DFT results

In3Ga3P4Sb2 (space group No. 1), neutral Sb interstitial, 36-atom supercell
functional: r²SCAN
density of states within about 0.4 eV of the Fermi energy: 0.114 states/eV per atom

SrMo6PS7 (space group No. 148), two widely spaced dopants
functional: r²SCAN+D3(BJ)+SOC
density of states within about 0.4 eV of the Fermi energy: 0.466 states/eV per atom

niobium monoxide (space group No. 221), F incorporated on the O sublattice, 1 out of 12
functional: r²SCAN+D3(BJ)-ATM
density of states within about 0.4 eV of the Fermi energy: 0.443 states/eV per atom

Ta2CrRu (space group Fm-3m)
functional: LDA
density of states within about 0.4 eV of the Fermi energy: 0.429 states/eV per atom

L12 Au3Cu, Be incorporated on the Au sublattice, 1 out of 24
functional: r²SCAN-L
density of states within about 0.4 eV of the Fermi energy: 0.300 states/eV per atom

W3MoGe2Si6 (space group No. 12), Al incorporated on the Ge sublattice, 25% Al doping
functional: SOGGA
density of states within about 0.4 eV of the Fermi energy: 0.205 states/eV per atom

ZrMo2SiC4 (space group No. 156), Ta incorporated on the Zr sublattice, 1 out of 4
functional: HSE06
density of states within about 0.4 eV of the Fermi energy: 0.212 states/eV per atom

Nb8ReN9 (space group No. 8), middle pair
functional: HSE06
density of states within about 0.4 eV of the Fermi energy: 0.199 states/eV per atom

Pt7PdGe3Si5 (space group Pm), neutral Pt vacancy (next to 1 Ge, 4 Pt and 5 Si), 32-atom cell
functional: PBEsol
density of states within about 0.4 eV of the Fermi energy: 0.267 states/eV per atom

Zr5Pb3Sb (space group No. 193), Al incorporated on the Pb sublattice, 1 out of 12
functional: r²SCAN
density of states within about 0.4 eV of the Fermi energy: 0.491 states/eV per atom

HfTaSe2Te2 (space group No. 2), neutral antisite Te on the Se sublattice (next to 2 Hf and 1 Ta), 24-atom supercell
functional: HSE06+D3(BJ)
density of states within about 0.4 eV of the Fermi energy: 0.370 states/eV per atom

1T-VSe2 (space group P-3m1), Bi substituting for Se, 1 in 18
functional: HSE06+D3(BJ)
remark: doubtful: the cells may differ in a second way, such as a distortion that only some of them made, so their differences needn't come from the stated change
density of states within about 0.4 eV of the Fermi energy: 0.134 states/eV per atom
spin polarization near EF: 14.07 %
net spin magnetic moment per cell: 11.76 μB
maximum spin magnetic moment on a single atom: 1.602 μB

Hf4Co2CuRh (space group No. 123)
functional: r²SCAN
remark: doubtful: the cells may be in different spin or electronic states, so their differences needn't come from the stated change
density of states within about 0.4 eV of the Fermi energy: 0.654 states/eV per atom

LiRhGa2 (space group No. 225), neutral vacancy on the Rh sublattice, 64-atom supercell
functional: HSE06
density of states within about 0.4 eV of the Fermi energy: 0.277 states/eV per atom

ordered Ta0.5Nb0.5 (space group No. 227)
functional: HSE12s
density of states within about 0.4 eV of the Fermi energy: 1.193 states/eV per atom

Ta2MoPd (space group No. 123), W incorporated on the Ta sublattice, 1 out of 16
functional: PBEsol
density of states within about 0.4 eV of the Fermi energy: 0.794 states/eV per atom

Ca3PdAg2 (space group No. 123), Au incorporated on the Pd sublattice, 1 out of 4
functional: N12
density of states within about 0.4 eV of the Fermi energy: 0.581 states/eV per atom

SrAgCuSi2 (space group No. 119), Zn incorporated on the Ag sublattice, 1 out of 5
functional: PBEsol
density of states within about 0.4 eV of the Fermi energy: 0.305 states/eV per atom

TaV5Rh2 (space group No. 115)
functional: HSE06
density of states within about 0.4 eV of the Fermi energy: 0.550 states/eV per atom

YScAg4 (space group No. 65)
functional: HSE06
density of states within about 0.4 eV of the Fermi energy: 0.331 states/eV per atom

Hf3AlCN (space group P-3m1), Si substituting for C, 1 in 8
functional: HSE12
remark: doubtful: the average over energy may be far from the value at the Fermi level itself, and can even change the other way
density of states within about 0.4 eV of the Fermi energy: 0.270 states/eV per atom

LaZn5Ga7 (space group No. 5), neutral vacancy on the Ga sublattice (next to 5 Ga, 2 La and 5 Zn), 26-atom supercell
functional: LDA
density of states within about 0.4 eV of the Fermi energy: 0.340 states/eV per atom

α-tungsten diphosphide
functional: HSE03
density of states within about 0.4 eV of the Fermi energy: 0.234 states/eV per atom

Ti3RhCo5Ir3 (space group No. 10)
functional: LDA
density of states within about 0.4 eV of the Fermi energy: 1.154 states/eV per atom